Simulation summary

Crystal & System & Functional & Remark & Result \\
\hline
bare Mo(110) surface & reaction MoCp2H2 → MoH(C5H5)2* + H* (MoCp2H2 = bis(cyclopentadienyl)dihydridomolybdenum) at a full inhibitor layer of acetic acid (bound by AcOH → C2H3O* + O* + ½ H2; 3.9 per nm²), less one molecule per cell,, 1.54 nm² surface unit cell & rev-vdW-DF2//r2SCAN+rVV10 & not checked against measurements; the inhibitors move aside, over an unknown barrier & reaction energy to the adsorbed products, relative to the separated reactants -0.97 eV \\
step in which adsorbed CH3C(C)C(CH3)O and adsorbed O react to give adsorbed CH3C(C)C(CH2)O and adsorbed OH on Ru(0001) & - & RPBE//rev-vdW-DF2 & not checked against measurements & ΔE of reaction with adsorbates at infinite separation 0.81 eV \\